First-principles data

FeNaCs2F6 (#225) by GW (G0W0@r2SCAN) -> calculated direct band gap 6.47 eV, calculated band gap including spin-orbit coupling 6.46 eV, quasi-particle pole strength at the valence band top 0.79, quasiparticle weight at the conduction band minimum 0.71
SnCo5Li4O12 (#12) by HSE06 -> calculated Eg 2.81 eV